Simulation summary

LiCuClBr [Pm], 2 + 2 superlattice
functional: GGA-PBEsol
mean distance from Cu to its 4 nearest neighbours: 2.371 Å
mean distance from Li to its 4 nearest neighbours: 2.414 Å